Calculated properties

1. amorphous In-Ga-Zn oxide (In:Ga:Zn = 1:4:1), Ga atom (bonded to 5 O; 3.30 Å from the defect) at an O vacancy (charge +2; the missing O was bonded to 1 In and 2 Ga; nearest metals Ga at 2.6 Å, In at 2.6 Å, Ga at 2.8 Å, Ga at 3.0 Å and Ga at 3.2 Å): HSE06 on r2SCAN geometries (remark: such values missed their lab check; a learned potential made the glass) quadrupole coupling C_Q of ⁷¹Ga 3.8 MHz
2. amorphous In-Ga-Zn-O (In:Ga:Zn = 1:3:6), Ga atom (bonded to 4 O; 3.57 Å from the defect) at an O vacancy holding one H (charge +1; as H on metal; the missing O was bonded to 1 Ga and 3 Zn; nearest metals Zn at 1.8 Å, Zn at 1.8 Å, Zn at 2.7 Å, Zn at 2.9 Å and Ga at 2.9 Å): HSE06 on r2SCAN geometries (remark: such values missed their lab check; a learned potential made the glass; includes a lasting rearrangement of the glass; the sign means little, as η is near 1) quadrupole coupling C_Q of ⁷¹Ga 20.9 MHz
3. amorphous Ga-Zn mixed oxide with a molar Ga-to-Zn ratio of 5:1, Ga atom (bonded to 4 O; to 5 O without the defect; 2.42 Å from the defect) at an O vacancy (charge +2; the missing O was bonded to 2 Ga and 2 Zn; nearest metals Ga at 2.2 Å, Ga at 2.4 Å, Zn at 2.5 Å, Zn at 2.8 Å and Ga at 3.4 Å): r2SCAN (remark: such values missed their lab check; a learned potential made the glass) quadrupole coupling C_Q of ⁷¹Ga 24.5 MHz, field-gradient asymmetry η 0.76
4. amorphous In-Ga-Zn oxide (In:Ga:Zn = 1:3:2), Ga atom (bonded to 5 O at 1.88 to 2.01 Å), defect-free, quenched sample 8: r2SCAN (remark: such values missed their lab check; a learned potential made the glass) quadrupole coupling C_Q of ⁷¹Ga 24.1 MHz, field-gradient asymmetry η 0.68
5. amorphous In-Ga mixed oxide with a molar In-to-Ga ratio of 1:2, Ga atom (bonded to 4 O; 2.65 Å from the defect) at interstitial H (charge -1; as a hydroxyl; nearest metals Ga at 2.3 Å, Ga at 2.5 Å, Ga at 2.5 Å, Ga at 2.6 Å and In at 3.0 Å): LAK on r2SCAN geometries (remark: such values missed their lab check; a learned potential made the glass; metals trap two of the electrons, and in HSE06 such forms are almost never as stable as charge +1; includes a lasting rearrangement of the glass; the sign means little, as η is near 1) quadrupole coupling C_Q of ⁷¹Ga -24.7 MHz
6. amorphous Ga2O3, Ga atom (bonded to 4 O; 2.99 Å from the defect) at interstitial H (charge -1; as H on metal; nearest metals Ga at 1.6 Å, Ga at 2.5 Å, Ga at 3.0 Å, Ga at 3.2 Å and Ga at 3.3 Å): HSE06 on r2SCAN geometries (remark: such values missed their lab check; a learned potential made the glass; usually not the lowest form at this charge; includes a lasting rearrangement of the glass) quadrupole coupling C_Q of ⁷¹Ga 13.4 MHz
7. amorphous Ga-Zn mixed oxide with a molar Ga-to-Zn ratio of 1:1, Ga atom (bonded to 4 O; 3.84 Å from the defect) at an O vacancy (charge +2; the missing O was bonded to 2 Ga and 1 Zn; nearest metals Zn at 2.5 Å, Ga at 2.9 Å, Ga at 2.9 Å, Zn at 2.9 Å and Ga at 3.1 Å): LAK on r2SCAN geometries (remark: such values missed their lab check; a learned potential made the glass; includes a lasting rearrangement of the glass) quadrupole coupling C_Q of ⁷¹Ga -18.2 MHz
8. amorphous In-Ga-Zn-O (In:Ga:Zn = 2:1:3), Ga atom (bonded to 4 O; 2.58 Å from the defect) at interstitial H (charge +1; as a hydroxyl; nearest metals In at 2.6 Å, Ga at 2.6 Å, In at 2.7 Å, In at 3.1 Å and In at 3.2 Å): HSE06 on r2SCAN geometries (remark: such values missed their lab check; a learned potential made the glass; includes a lasting rearrangement of the glass) quadrupole coupling C_Q of ⁷¹Ga 8.5 MHz
9. amorphous In-Ga-Zn oxide (In:Ga:Zn = 2:1:2), Ga atom (bonded to 4 O; 3.67 Å from the defect) at an O vacancy (charge 0; the missing O was bonded to 1 In, 1 Ga and 1 Zn; nearest metals Ga at 1.7 Å, Zn at 1.8 Å, Zn at 2.6 Å, In at 2.9 Å and Ga at 3.7 Å): r2SCAN (remark: such values missed their lab check; a learned potential made the glass) quadrupole coupling C_Q of ⁷¹Ga 17.6 MHz, field-gradient asymmetry η 0.43
10. amorphous In-Ga mixed oxide with a molar In-to-Ga ratio of 1:5, Ga atom (bonded to 4 O at 1.81 to 1.85 Å), pristine structure from quench run 8: HSE06 on r2SCAN geometries (remark: such values missed their lab check; a learned potential made the glass; the sign means little, as η is near 1) quadrupole coupling C_Q of ⁷¹Ga 6.4 MHz
11. amorphous Ga-Zn mixed oxide with a molar Ga-to-Zn ratio of 1:2, Ga atom (neighbours O at 1.83, 1.84, 1.87 and 1.89 Å; nearest metal Zn at 3.08 Å; 1.97 Å from the defect) at an O vacancy (charge +2; the missing O was bonded to 1 Ga and 2 Zn; nearest metals Zn at 2.0 Å, Ga at 2.0 Å, Zn at 2.2 Å, Ga at 3.2 Å and Zn at 3.2 Å): r2SCAN (remark: such values missed their lab check; a learned potential made the glass; includes a lasting rearrangement of the glass) quadrupole coupling C_Q of ⁷¹Ga -13.4 MHz, field-gradient asymmetry η 0.79
12. amorphous Ga-Zn mixed oxide with a molar Ga-to-Zn ratio of 2:1, Ga atom (bonded to 5 O at 1.86 to 2.09 Å), pristine structure from quench run 6: r2SCAN (remark: such values missed their lab check; a learned potential made the glass) quadrupole coupling C_Q of ⁷¹Ga 21.7 MHz, field-gradient asymmetry η 0.30
13. amorphous In-Ga mixed oxide with a molar In-to-Ga ratio of 2:1, Ga atom (bonded to 4 O; 3.82 Å from the defect) at interstitial H (charge -1; as H on metal; nearest metals In at 1.9 Å, In at 2.0 Å, In at 2.3 Å, Ga at 3.2 Å and In at 3.3 Å): HSE06 on r2SCAN geometries (remark: such values missed their lab check; a learned potential made the glass; usually not the lowest form at this charge) quadrupole coupling C_Q of ⁷¹Ga 13.1 MHz
14. amorphous In-Ga-Zn-O (In:Ga:Zn = 3:2:1), Ga atom (bonded to 4 O; 3.51 Å from the defect) at interstitial H (charge +1; as a hydroxyl; nearest metals Zn at 2.4 Å, In at 2.6 Å, Zn at 2.8 Å, Ga at 3.2 Å and Ga at 3.4 Å): LAK on r2SCAN geometries (remark: such values missed their lab check; a learned potential made the glass) quadrupole coupling C_Q of ⁷¹Ga 23.0 MHz
15. amorphous InGaZnO4 (cooled at 270 K/ps), Ga atom (bonded to 4 O; 3.51 Å from the defect) at an O vacancy with one H 2.3 Å away (charge -1; as H on metal; the missing O was bonded to 2 In and 2 Zn; the metals nearest to the vacant site are Zn at 1.6 Å, In at 1.8 Å, Zn at 1.9 Å, In at 2.3 Å and Ga at 3.4 Å): LAK on r2SCAN geometries (remark: such values missed their lab check; a learned potential made the glass; it may ionize in a larger cell; metals trap two of the electrons, and in HSE06 such forms are almost never as stable as charge +1; the sign means little, as η is near 1) quadrupole coupling C_Q of ⁷¹Ga 7.7 MHz
16. amorphous In-Ga-Zn-O (In:Ga:Zn = 3:1:1), Ga atom (bonded to 5 O; 2.96 Å from the defect) at interstitial H (charge +1; as a hydroxyl; nearest metals In at 2.4 Å, Zn at 2.6 Å, In at 2.6 Å, In at 2.9 Å and Ga at 3.0 Å): r2SCAN (remark: such values missed their lab check; a learned potential made the glass) quadrupole coupling C_Q of ⁷¹Ga -13.3 MHz, field-gradient asymmetry η 0.84